Relaxed structures from a DFT study of Ir on Pt's site at the 1/2⟨110⟩ 60° dislocation in Pt (Fm-3m)

They can include metastable forms and reference structures, such as a clean host or a free molecule. Learned potentials proposed many of the starting structures, and made any amorphous part.

The defect in the dipole's cell (IrPt629), relaxed in PBEsol with the first 417 atoms held:
630
Lattice="42.2779 0 -0.6929 1.1936 27.1104 0.6847 0 0 8.3149" pbc="T T T"
Pt 19.886 1.14 -0.294
Pt 40.86 10.074 -0.264
Pt 42.398 12.442 -0.335
Pt 14.929 1.365 -0.198
Pt 28.166 5.28 -0.194
Pt 23.306 5.441 -0.23
Pt 25.012 7.633 -0.173
Pt 39.349 7.726 -0.17
Pt 36.134 9.88 -0.16
Pt 41.211 3.319 -0.053
Pt 37.839 5.403 -0.083
Pt 29.799 7.508 -0.136
Pt 34.577 7.553 -0.115
Pt 31.403 9.778 -0.118
Pt 26.667 9.852 -0.117
Pt 23.578 12.271 -0.046
Pt 20.491 14.74 0.061
Pt 22.11 16.962 0.119
Pt 6.497 8.136 0.16
Pt 19.104 19.406 0.208
Pt 20.867 21.591 0.25
Pt 3.283 10.302 0.276
Pt 22.611 23.738 0.27
Pt 1.832 7.935 0.397
Pt 19.376 26.111 0.375
Pt 3.902 3.552 0.641
Pt 0.425 5.613 0.55
Pt 2.385 1.282 0.67
Pt 5.384 5.79 0.67
Pt 7.409 1.505 0.841
Pt 22.359 1.022 1.047
Pt 17.409 1.259 1.143
Pt 24.053 3.176 1.091
Pt 12.444 1.446 1.191
Pt 19.124 3.394 1.151
Pt 9.064 3.68 1.159
Pt 30.59 5.237 1.244
Pt 25.738 5.352 1.16
Pt 20.866 5.542 1.173
Pt 15.929 5.752 1.247
Pt 27.405 7.556 1.227
Pt 22.625 7.728 1.214
Pt 41.734 7.829 1.162
Pt 38.498 9.97 1.181
Pt 14.135 3.605 1.255
Pt 35.419 5.313 1.308
Pt 40.266 5.507 1.277
Pt 10.762 5.854 1.346
Pt 32.19 7.507 1.269
Pt 36.963 7.631 1.253
Pt 17.899 7.949 1.26
Pt 13.284 8.148 1.343
Pt 29.034 9.793 1.27
Pt 33.769 9.811 1.255
Pt 24.306 9.941 1.27
Pt 19.616 10.17 1.302
Pt 25.925 12.167 1.324
Pt 42.171 1.156 1.377
Pt 8.763 8.133 1.436
Pt 14.958 10.408 1.369
Pt 21.236 12.392 1.36
Pt 16.558 12.638 1.411
Pt 22.828 14.614 1.423
Pt 2.049 26.11 1.411
Pt 7.009 26.345 1.436
Pt 10.299 10.499 1.458
Pt 11.866 12.784 1.473
Pt 18.149 14.861 1.467
Pt 13.451 15.044 1.499
Pt 8.742 15.061 1.545
Pt 19.773 17.083 1.526
Pt 15.062 17.283 1.539
Pt 10.327 17.362 1.539
Pt 7.154 19.589 1.536
Pt 3.893 21.74 1.505
Pt 8.726 21.892 1.52
Pt 5.439 24.047 1.453
Pt 5.625 10.413 1.583
Pt 7.17 12.741 1.56
Pt 4.032 14.919 1.631
Pt 5.595 17.263 1.58
Pt 21.477 19.298 1.577
Pt 2.381 19.417 1.591
Pt 16.719 19.502 1.596
Pt 11.931 19.631 1.558
Pt 13.566 21.857 1.617
Pt 10.327 24.161 1.561
Pt 4.186 8.041 1.68
Pt 0.937 10.184 1.742
Pt 2.468 12.557 1.679
Pt 18.426 21.693 1.653
Pt 20.14 23.853 1.695
Pt 15.229 24.049 1.711
Pt 21.849 25.993 1.715
Pt 11.971 26.372 1.709
Pt 16.908 26.219 1.792
Pt 2.878 5.714 1.933
Pt 1.406 3.435 2.005
Pt 4.893 1.414 2.082
Pt 6.46 3.672 2.175
Pt 42.398 12.442 2.437
Pt 19.886 1.14 2.478
Pt 9.943 1.492 2.474
Pt 21.594 3.28 2.498
Pt 23.306 5.441 2.541
Pt 40.859 10.074 2.507
Pt 14.929 1.365 2.573
Pt 16.637 3.508 2.587
Pt 28.166 5.28 2.577
Pt 18.411 5.65 2.59
Pt 8.079 5.824 2.644
Pt 29.799 7.508 2.636
Pt 25.012 7.633 2.599
Pt 39.349 7.726 2.602
Pt 20.252 7.835 2.617
Pt 36.134 9.88 2.612
Pt 41.211 3.319 2.719
Pt 11.615 3.668 2.662
Pt 37.839 5.403 2.688
Pt 13.394 5.828 2.683
Pt 34.577 7.553 2.657
Pt 15.576 8.061 2.684
Pt 31.403 9.778 2.654
Pt 26.667 9.852 2.654
Pt 21.955 10.049 2.667
Pt 17.285 10.295 2.717
Pt 23.578 12.271 2.726
Pt 11.017 8.177 2.773
Pt 12.629 10.482 2.798
Pt 18.898 12.518 2.77
Pt 14.214 12.732 2.826
Pt 20.491 14.74 2.833
Pt 2.986 23.939 2.84
Pt 4.534 26.236 2.789
Pt 6.497 8.136 2.932
Pt 7.97 10.47 2.898
Pt 9.519 12.784 2.899
Pt 15.803 14.967 2.87
Pt 11.096 15.078 2.904
Pt 22.11 16.962 2.891
Pt 17.423 17.193 2.923
Pt 7.96 17.331 2.938
Pt 12.695 17.344 2.923
Pt 4.767 19.512 2.939
Pt 9.541 19.634 2.925
Pt 6.312 21.83 2.886
Pt 11.142 21.902 2.95
Pt 7.883 24.131 2.87
Pt 9.486 26.403 2.935
Pt 3.283 10.302 3.048
Pt 4.817 12.664 3.001
Pt 6.387 15.004 2.968
Pt 3.231 17.173 3.01
Pt 19.104 19.406 2.98
Pt 14.325 19.58 2.967
Pt 20.867 21.591 3.021
Pt 15.994 21.783 3.035
Pt 22.611 23.738 3.042
Pt 12.779 24.121 3.044
Pt 1.679 14.814 3.077
Pt 17.681 23.958 3.103
Pt 19.376 26.111 3.147
Pt 1.832 7.935 3.169
Pt 14.443 26.308 3.173
Pt 0.425 5.613 3.322
Pt 2.385 1.282 3.441
Pt 3.902 3.552 3.412
Pt 5.385 5.79 3.442
Pt 7.409 1.505 3.613
Pt 22.359 1.022 3.818
Pt 17.409 1.259 3.915
Pt 24.053 3.176 3.863
Pt 19.124 3.394 3.923
Pt 9.064 3.68 3.931
Pt 25.738 5.352 3.931
Pt 20.866 5.543 3.944
Pt 41.734 7.829 3.933
Pt 12.444 1.446 3.963
Pt 14.135 3.605 4.027
Pt 30.59 5.237 4.016
Pt 40.266 5.507 4.048
Pt 15.929 5.752 4.018
Pt 32.19 7.507 4.04
Pt 27.405 7.556 3.998
Pt 36.963 7.631 4.025
Pt 22.625 7.728 3.986
Pt 17.9 7.949 4.032
Pt 29.034 9.793 4.042
Pt 33.769 9.811 4.026
Pt 24.306 9.941 4.042
Pt 38.498 9.97 3.953
Pt 42.171 1.156 4.149
Pt 35.419 5.313 4.079
Pt 10.763 5.854 4.118
Pt 13.284 8.148 4.114
Pt 19.616 10.17 4.074
Pt 14.958 10.408 4.14
Pt 25.925 12.167 4.095
Pt 21.236 12.392 4.132
Pt 8.763 8.133 4.208
Pt 10.299 10.499 4.23
Pt 16.558 12.638 4.183
Pt 11.866 12.784 4.245
Pt 22.828 14.614 4.195
Pt 18.149 14.861 4.239
Pt 5.439 24.047 4.225
Pt 2.049 26.11 4.182
Pt 7.009 26.345 4.208
Pt 7.17 12.741 4.331
Pt 13.451 15.044 4.271
Pt 8.742 15.061 4.316
Pt 19.773 17.083 4.298
Pt 15.062 17.283 4.311
Pt 10.327 17.362 4.311
Pt 21.477 19.298 4.349
Pt 7.153 19.589 4.308
Pt 11.931 19.631 4.33
Pt 3.893 21.74 4.277
Pt 8.726 21.892 4.292
Pt 10.327 24.161 4.332
Pt 5.625 10.413 4.355
Pt 2.468 12.557 4.45
Pt 4.032 14.919 4.403
Pt 5.595 17.263 4.352
Pt 2.381 19.417 4.362
Pt 16.719 19.502 4.367
Pt 18.426 21.693 4.425
Pt 13.566 21.857 4.389
Pt 4.186 8.041 4.452
Pt 0.937 10.184 4.514
Pt 20.14 23.853 4.467
Pt 15.229 24.049 4.482
Pt 21.849 25.992 4.487
Pt 11.971 26.372 4.48
Pt 16.908 26.219 4.564
Pt 2.878 5.714 4.705
Pt 1.406 3.435 4.777
Pt 4.894 1.414 4.854
Pt 6.46 3.672 4.947
Pt 19.886 1.14 5.25
Pt 9.943 1.492 5.246
Pt 42.398 12.442 5.208
Pt 14.929 1.365 5.345
Pt 21.594 3.28 5.27
Pt 28.166 5.28 5.349
Pt 23.306 5.441 5.313
Pt 40.859 10.074 5.279
Pt 16.638 3.508 5.359
Pt 11.615 3.668 5.433
Pt 18.412 5.65 5.362
Pt 8.079 5.824 5.416
Pt 29.799 7.508 5.408
Pt 25.012 7.633 5.37
Pt 34.577 7.553 5.428
Pt 39.349 7.726 5.373
Pt 20.252 7.835 5.389
Pt 31.403 9.778 5.425
Pt 26.667 9.852 5.426
Pt 36.134 9.88 5.384
Pt 21.955 10.049 5.439
Pt 41.211 3.319 5.491
Pt 37.839 5.403 5.46
Pt 13.394 5.828 5.455
Pt 15.576 8.061 5.456
Pt 11.017 8.177 5.545
Pt 17.285 10.295 5.489
Pt 23.578 12.271 5.498
Pt 18.898 12.518 5.542
Pt 12.629 10.482 5.569
Pt 14.214 12.732 5.597
Pt 20.491 14.74 5.604
Pt 15.803 14.967 5.641
Pt 2.986 23.939 5.612
Pt 7.883 24.131 5.642
Pt 4.534 26.236 5.56
Pt 6.497 8.136 5.703
Pt 7.97 10.47 5.67
Pt 9.519 12.784 5.67
Pt 6.387 15.004 5.739
Pt 11.096 15.078 5.675
Pt 22.11 16.962 5.663
Pt 17.423 17.193 5.695
Pt 7.96 17.331 5.71
Pt 12.695 17.344 5.695
Pt 4.767 19.512 5.711
Pt 9.541 19.634 5.697
Pt 14.325 19.58 5.739
Pt 6.312 21.83 5.658
Pt 11.142 21.902 5.722
Pt 9.486 26.403 5.706
Pt 3.283 10.302 5.819
Pt 4.817 12.664 5.772
Pt 1.679 14.814 5.848
Pt 3.231 17.173 5.782
Pt 19.104 19.406 5.751
Pt 20.867 21.591 5.793
Pt 15.994 21.783 5.807
Pt 22.61 23.738 5.813
Pt 12.779 24.121 5.815
Pt 1.832 7.935 5.94
Pt 17.68 23.958 5.875
Pt 19.376 26.111 5.919
Pt 14.443 26.308 5.944
Pt 0.425 5.613 6.093
Pt 2.385 1.282 6.213
Pt 3.902 3.552 6.184
Pt 5.385 5.79 6.213
Pt 7.409 1.505 6.384
Pt 22.359 1.022 6.59
Pt 24.053 3.176 6.634
Pt 17.409 1.259 6.687
Pt 12.444 1.446 6.735
Pt 19.124 3.394 6.695
Pt 9.064 3.68 6.702
Pt 25.738 5.352 6.703
Pt 20.866 5.543 6.716
Pt 41.734 7.829 6.705
Pt 38.498 9.97 6.725
Pt 14.135 3.605 6.798
Pt 30.59 5.237 6.788
Pt 40.266 5.507 6.82
Pt 15.929 5.752 6.79
Pt 32.19 7.507 6.812
Pt 27.405 7.556 6.77
Pt 36.963 7.631 6.797
Pt 22.625 7.728 6.758
Pt 17.9 7.949 6.803
Pt 29.034 9.793 6.814
Pt 33.769 9.811 6.798
Pt 24.306 9.941 6.814
Pt 19.616 10.17 6.846
Pt 42.171 1.156 6.921
Pt 35.419 5.313 6.851
Pt 10.762 5.854 6.889
Pt 13.284 8.148 6.886
Pt 14.958 10.408 6.912
Pt 25.925 12.167 6.867
Pt 21.236 12.392 6.904
Pt 8.763 8.133 6.98
Pt 10.299 10.499 7.002
Pt 16.558 12.638 6.954
Pt 11.866 12.784 7.017
Pt 22.828 14.614 6.966
Pt 18.149 14.861 7.011
Pt 13.451 15.044 7.042
Pt 3.893 21.74 7.048
Pt 5.439 24.047 6.996
Pt 2.049 26.11 6.954
Pt 7.009 26.345 6.979
Pt 5.625 10.413 7.126
Pt 7.17 12.741 7.103
Pt 8.742 15.061 7.088
Pt 19.773 17.083 7.07
Pt 5.595 17.263 7.123
Pt 15.062 17.283 7.083
Pt 10.327 17.362 7.083
Pt 21.477 19.298 7.12
Pt 2.381 19.417 7.134
Pt 16.719 19.502 7.139
Pt 7.153 19.589 7.08
Pt 11.931 19.631 7.101
Pt 8.726 21.892 7.063
Pt 10.327 24.161 7.104
Pt 4.186 8.041 7.224
Pt 2.468 12.557 7.222
Pt 4.032 14.919 7.174
Pt 18.426 21.693 7.196
Pt 13.566 21.857 7.16
Pt 20.14 23.853 7.239
Pt 0.937 10.184 7.286
Pt 15.229 24.049 7.254
Pt 21.849 25.992 7.259
Pt 16.908 26.219 7.336
Pt 11.971 26.372 7.252
Pt 1.406 3.435 7.549
Pt 2.878 5.714 7.477
Pt 4.893 1.414 7.625
Pt 6.46 3.672 7.718
Pt 9.943 1.492 8.018
Pt 21.594 3.28 8.042
Pt 16.637 3.508 8.131
Pt 18.411 5.65 8.134
Pt 11.615 3.668 8.205
Pt 8.079 5.824 8.187
Pt 13.393 5.828 8.227
Pt 20.252 7.835 8.16
Pt 15.576 8.061 8.227
Pt 21.955 10.049 8.211
Pt 11.017 8.177 8.317
Pt 17.285 10.295 8.261
Pt 12.629 10.482 8.341
Pt 18.898 12.518 8.314
Pt 4.533 26.236 8.332
Pt 7.97 10.47 8.442
Pt 14.214 12.732 8.369
Pt 9.519 12.784 8.442
Pt 15.803 14.967 8.413
Pt 11.096 15.078 8.447
Pt 6.312 21.83 8.429
Pt 2.986 23.939 8.384
Pt 7.883 24.131 8.414
Pt 4.817 12.664 8.544
Pt 6.387 15.004 8.511
Pt 17.423 17.193 8.467
Pt 7.96 17.331 8.482
Pt 12.695 17.344 8.467
Pt 4.767 19.512 8.483
Pt 9.541 19.634 8.468
Pt 14.325 19.58 8.511
Pt 11.142 21.902 8.493
Pt 9.485 26.403 8.478
Pt 1.679 14.814 8.62
Pt 3.231 17.173 8.554
Pt 15.994 21.783 8.578
Pt 17.68 23.958 8.647
Pt 12.779 24.121 8.587
Pt 14.443 26.308 8.716
Pt 24.828 0.912 -0.367
Pt 29.761 0.765 -0.297
Pt 26.504 3.084 -0.288
Pt 39.258 14.585 -0.255
Pt 31.402 2.982 -0.151
Pt 37.695 12.225 -0.209
Pt 36.099 16.737 -0.155
Pt 33.005 5.251 -0.101
Pt 28.278 12.092 -0.077
Pt 32.986 12.084 -0.122
Pt 34.556 14.409 -0.134
Pt 34.725 0.802 -0.038
Pt 39.685 1.031 0.008
Pt 36.295 3.097 -0.037
Pt 29.862 14.354 -0.049
Pt 25.169 14.496 0.011
Pt 31.428 16.651 -0.029
Pt 32.957 19.045 -0.006
Pt 26.766 16.726 0.057
Pt 28.433 18.986 0.091
Pt 31.033 21.284 0.088
Pt 23.826 19.185 0.166
Pt 25.814 21.383 0.183
Pt 27.607 23.525 0.178
Pt 32.687 23.453 0.243
Pt 29.295 25.684 0.236
Pt 24.327 25.873 0.281
Pt 34.321 25.65 0.54
Pt 36.33 21.353 0.686
Pt 37.822 23.592 0.746
Pt 39.345 25.86 0.737
Pt 42.797 23.822 0.776
Pt 41.302 21.529 0.86
Pt 27.294 0.821 1.023
Pt 39.896 19.205 1.021
Pt 28.95 3.018 1.143
Pt 40.048 12.329 1.116
Pt 41.607 14.701 1.064
Pt 32.244 0.746 1.232
Pt 35.34 12.14 1.226
Pt 36.907 14.479 1.196
Pt 38.443 16.835 1.151
Pt 33.848 3.014 1.311
Pt 30.633 12.062 1.29
Pt 32.209 14.364 1.297
Pt 33.752 16.687 1.302
Pt 35.232 19.006 1.278
Pt 37.205 0.91 1.392
Pt 38.749 3.204 1.351
Pt 27.514 14.402 1.369
Pt 29.096 16.653 1.401
Pt 30.699 18.962 1.434
Pt 24.439 16.838 1.478
Pt 26.146 19.074 1.517
Pt 28.371 21.308 1.519
Pt 33.673 21.319 1.534
Pt 30.135 23.466 1.543
Pt 23.325 21.485 1.605
Pt 25.103 23.624 1.611
Pt 26.811 25.764 1.628
Pt 0.868 17.07 1.685
Pt 31.799 25.643 1.703
Pt 35.278 23.487 1.963
Pt 36.845 25.738 2.08
Pt 41.841 25.985 2.119
Pt 38.846 21.428 2.232
Pt 40.325 23.706 2.173
Pt 42.272 19.315 2.335
Pt 24.828 0.912 2.405
Pt 29.761 0.77 2.473
Pt 26.504 3.084 2.483
Pt 39.258 14.585 2.517
Pt 40.79 16.959 2.453
Pt 37.547 19.094 2.517
Pt 31.403 2.983 2.62
Pt 32.986 12.084 2.649
Pt 37.695 12.223 2.563
Pt 34.555 14.405 2.637
Pt 36.099 16.728 2.618
Pt 34.728 0.806 2.734
Pt 36.296 3.098 2.734
Pt 33.005 5.251 2.671
Pt 28.278 12.092 2.695
Pt 29.862 14.354 2.722
Pt 31.427 16.645 2.743
Pt 39.689 1.033 2.78
Pt 25.169 14.496 2.783
Pt 26.766 16.726 2.829
Pt 32.957 19.021 2.773
Pt 28.433 18.987 2.862
Pt 23.827 19.186 2.937
Pt 31.004 21.285 2.865
Pt 1.465 21.636 2.912
Pt 25.82 21.384 2.954
Pt 27.615 23.524 2.95
Pt 32.692 23.465 3.024
Pt 29.303 25.684 3.01
Pt 24.328 25.873 3.053
Pt 34.33 25.655 3.309
Pt 36.343 21.357 3.459
Pt 37.837 23.597 3.518
Pt 42.799 23.822 3.549
Pt 39.355 25.864 3.509
Pt 41.303 21.529 3.632
Pt 27.294 0.822 3.794
Pt 41.607 14.702 3.835
Pt 39.895 19.209 3.796
Pt 28.952 3.018 3.918
Pt 40.048 12.329 3.888
Pt 38.442 16.84 3.924
Pt 32.246 0.75 4.002
Pt 35.34 12.14 3.999
Pt 36.908 14.479 3.968
Pt 35.232 19.012 4.04
Pt 33.85 3.016 4.083
Pt 38.75 3.205 4.123
Pt 30.633 12.062 4.062
Pt 27.514 14.402 4.141
Pt 32.209 14.362 4.07
Pt 33.754 16.685 4.076
Pt 37.207 0.912 4.165
Pt 29.096 16.654 4.173
Pt 24.439 16.838 4.25
Pt 30.699 18.965 4.204
Pt 26.146 19.073 4.288
Pt 28.39 21.31 4.298
Pt 33.698 21.332 4.34
Pt 30.147 23.466 4.322
Pt 23.327 21.485 4.377
Pt 25.104 23.624 4.382
Pt 26.812 25.765 4.398
Pt 0.869 17.07 4.456
Pt 31.805 25.646 4.479
Pt 35.294 23.506 4.724
Pt 40.32 23.703 4.946
Pt 36.852 25.744 4.852
Pt 41.84 25.984 4.892
Pt 38.831 21.428 5.01
Pt 42.272 19.315 5.107
Pt 29.763 0.765 5.244
Pt 24.828 0.912 5.176
Pt 40.791 16.959 5.223
Pt 26.504 3.084 5.255
Pt 37.695 12.225 5.335
Pt 39.258 14.586 5.288
Pt 37.536 19.106 5.293
Pt 31.403 2.983 5.392
Pt 33.005 5.251 5.442
Pt 32.986 12.084 5.421
Pt 34.556 14.409 5.408
Pt 36.098 16.741 5.391
Pt 34.729 0.807 5.507
Pt 36.296 3.098 5.506
Pt 28.278 12.092 5.466
Pt 29.863 14.355 5.494
Pt 31.428 16.649 5.513
Pt 32.957 19.035 5.547
Pt 39.685 1.03 5.552
Pt 25.169 14.496 5.555
Pt 26.766 16.725 5.601
Pt 28.431 18.986 5.631
Pt 31.075 21.287 5.643
Pt 23.827 19.185 5.709
Pt 25.82 21.384 5.723
Pt 1.463 21.636 5.685
Pt 27.611 23.525 5.72
Pt 32.711 23.462 5.8
Pt 29.299 25.683 5.779
Pt 24.327 25.873 5.824
Pt 34.327 25.662 6.082
Pt 36.277 21.369 6.229
Pt 37.815 23.587 6.294
Pt 42.795 23.821 6.321
Pt 39.342 25.857 6.283
Pt 41.296 21.528 6.403
Pt 27.293 0.822 6.565
Pt 41.607 14.701 6.607
Pt 39.894 19.206 6.564
Pt 28.952 3.016 6.688
Pt 40.048 12.329 6.659
Pt 36.907 14.484 6.739
Pt 38.443 16.84 6.693
Pt 32.244 0.748 6.776
Pt 30.633 12.063 6.833
Pt 35.34 12.143 6.77
Pt 32.209 14.364 6.841
Pt 33.755 16.684 6.847
Pt 35.219 19.03 6.827
Pt 37.202 0.908 6.936
Pt 33.849 3.014 6.855
Pt 38.75 3.205 6.895
Pt 27.514 14.402 6.912
Pt 29.096 16.652 6.945
Pt 24.44 16.838 7.021
Pt 30.69 18.961 6.974
Pt 26.146 19.074 7.06
Pt 28.366 21.306 7.064
Ir 33.631 21.321 7.091
Pt 23.325 21.485 7.148
Pt 30.128 23.463 7.087
Pt 0.869 17.07 7.228
Pt 25.101 23.623 7.153
Pt 31.792 25.648 7.248
Pt 26.808 25.765 7.17
Pt 35.237 23.469 7.506
Pt 36.827 25.726 7.623
Pt 40.317 23.703 7.718
Pt 41.836 25.984 7.662
Pt 38.834 21.425 7.775
Pt 42.272 19.314 7.878
Pt 40.791 16.958 7.995
Pt 37.542 19.094 8.06
Pt 1.462 21.636 8.455
